Formula & Space group & Case & Theory & Remark & Result & measured \\
\hline
α′-Ag3In & Pm-3m & Ni substituting for Ag, 1 in 24 & vdW-DF2 & doubtful & N(E) within ~0.4 eV of E$_{F}$ 0.413 states/eV per atom & - \\
In$_{3}$Ga$_{2}$N$_{5}$ & Imm2 & neutral In vacancy (VIn) (site 2 of 2), 30-atom cell & HSE06 hybrid DFT & - & avg. 1NN radial relaxation around the defect (+ outward, − inward) 0.185 angstrom; maximum atomic displacement in the host lattice 0.262 angstrom & - \\
HfWO$_{4}$(110) & I4$_{1}$md & 9.6 Å film & DFT (PBEsol) & - & N(E) within ~0.2 eV of E$_{F}$ 0.282 states/eV per atom & - \\
MgCd2Cl6 & - & sheet & DFT-LDA & - & electron affinity 4.21 eV & - \\
Ti$_{4}$Nb$_{3}$(110) & I4/mmm & 6.9 Å film & DFT (PBEsol) & - & calculated E$_{gap}$ 0.00 eV & - \\
wolframite indium orthoniobate & - & - & SevenNet-0 (machine-learned potential) & - & bulk modulus B$_{0}$ 153 GPa & bulk modulus 179 GPa (wolframite) \\
RbSrSb(100) & P4/nmm & 8.4 Å film & HSE06 hybrid DFT & - & calculated E$_{gap}$ 1.10 eV & - \\
Ca2MgSe3 & Immm & - & HSE06 hybrid DFT & - & calculated E$_{gap}$ 3.22 eV & - \\
VAu$_{8}$(110) & I4/mmm & 6.2 Å film & r2SCAN meta-GGA & not the ground state & surface formation energy 0.92 J/m² & - \\
Cu$_{2}$B$_{2}$S$_{2}$TeSe & C2 & - & DFT (PBEsol) & - & aggregate shear-wave velocity V$_{S}$ 3.046 km s⁻¹; elastic Debye temperature θ$_{D}$ 400.9 K & - \\
PtNi$_{2}$(100) & C2/m & 7.7 Å film & N12 & - & magnetic moment per atom 0.59 Bohr magnetons per atom & - \\
Ti$_{2}$TaIr & P4/mmm & - & HSE06 hybrid DFT & - & N(E) within ~0.2 eV of E$_{F}$ 0.514 states/eV per atom; mean Fermi speed 5.568 10⁵ m/s & - \\
Th2S2SeH2 & R-3m & - & HSEsol & - & calculated minimum direct energy gap 3.526 eV & - \\
NiAu4Sn10 & R-3m & - & MACE-MPA-0 (machine-learned potential) & - & frequency of the lowest Γ-point optical mode (negative values denote imaginary frequencies) 20.86 cm^-1 & - \\
Sc4RhPd2Ag & R-3m & - & DFT (PBEsol) & - & average volume per atom 17.6 Å³ per atom & - \\
Ti$_{2}$FeIn & P4/mmm & - & DFT-LDA & doubtful: it includes the strain energy of another functional's geometry & formation energy -0.32 eV/atom & - \\